trigonal N$_3$ScZr$_2$ [No. 164] / r2SCAN+SOC (remark: doubtful: it includes the strain energy of another functional's geometry) / formation enthalpy: -2.05 eV per atom
InB3P2As2 [Amm2] / PBEsol / formation enthalpy: 0.18 eV per atom
cubic Cr$_4$S$_8$Sn [No. 216] / PET-OMat-S (machine-learned potential) / formation enthalpy: -0.63 eV per atom
RbSr2TaO5 [Immm] / SevenNet-0 (machine-learned potential) / formation enthalpy: -2.78 eV per atom
tetragonal Ga$_4$Mn$_5$Zn [No. 123] / LDA (remark: doubtful: it includes the strain energy of another functional's geometry) / formation enthalpy: 0.05 eV per atom
monoclinic Li$_5$O$_4$Ru [No. 12] / SCAN+rVV10 (remark: doubtful: it includes the strain energy of another functional's geometry) / formation enthalpy: -1.90 eV per atom
CaNi3PdGa6 [Amm2] / PBEsol / formation enthalpy: -0.49 eV per atom
tetragonal AlCa$_2$Cu$_3$Ge$_4$ [No. 115] / r2SCAN / formation enthalpy: -0.42 eV per atom
tetragonal SbSrY [No. 139] / PET-OMAD-S (machine-learned potential) / formation enthalpy: -0.89 eV per atom
monoclinic AgCu$_3$Ti$_4$Zr$_4$ [No. 8] / PET-OMat-S (machine-learned potential) / formation enthalpy: -0.09 eV per atom
LaPdPb [P-62m] / SevenNet-l3i5 (machine-learned potential) / formation enthalpy: -0.79 eV per atom
monoclinic AsBiPSn$_4$ [No. 11] / BEEF-vdW (remark: doubtful: it includes the strain energy of another functional's geometry) / formation enthalpy: 0.07 eV per atom
rhombohedral Br$_6$CaPbTl$_2$ [No. 146] / TPSS / formation enthalpy: -1.32 eV per atom
orthorhombic CoCuSe$_4$Sn [No. 74] / LDA (remark: doubtful: it includes the strain energy of another functional's geometry) / formation enthalpy: -0.30 eV per atom
orthorhombic Al$_3$PtTi$_2$ [No. 65] / rMS-RPBEl (remark: doubtful: it includes the strain energy of another functional's geometry) / formation enthalpy: -0.70 eV per atom
Ti4RhCo [P4/mmm] / r2SCAN+rVV10 (remark: doubtful: it includes the strain energy of another functional's geometry) / formation enthalpy: -0.47 eV per atom